First-principles data

revPBE run on c-HfO2 (remark: doubtful: it includes the strain energy of another functional's geometry) finished: relative energy E_rel (reference: P21/c structure) = 101.2 meV/atom